* hexagonal Ta₂Te₃Se in P-6m2: r2SCAN+rVV10 (remark: metallic, and in good metals electrons carry most of the heat) ratio of bulk modulus to shear modulus 1.56, longitudinal sound velocity vL 2.90 km/s, transverse acoustic velocity 1.70 km/s, Debye velocity 1.89 km/s, Debye temperature θD 189 K, minimal lattice thermal conductivity (k_min) 0.40 W/(m·K)
* orthorhombic Sc₃Pd₃In₂Sn in Amm2: DFT-r2SCAN (remark: metallic, and in good metals electrons carry most of the heat) ratio of bulk modulus to shear modulus 2.48, longitudinal sound velocity vL 4.67 km/s, transverse acoustic velocity 2.39 km/s, Debye velocity 2.68 km/s, Debye temperature θD 298 K, minimal lattice thermal conductivity (k_min) 0.73 W/(m·K)